monoclinic BiAs$_{6}$ (#12)
functional: GGA-PBEsol
average distance from the As site to its 6 nearest neighbors: 2.759 angstrom